HAlO2 (space group Pmn21)
functional: DFT (PBE)
lowest optical phonon at the zone centre (negative if imaginary): 272.9 cm⁻¹
mean electronic relative permittivity: 3.194
long-wavelength refractive index (mean over directions): 1.787
measured: HAlO2 (boehmite, Cmcm): refractive index 1.624 (at 589 nm, single value)

Ag₃Br₂F (space group P3̄m1)
functional: SevenNet-0 (machine-learned potential)
lowest optical phonon at the zone centre (negative if imaginary): 17.46 cm⁻¹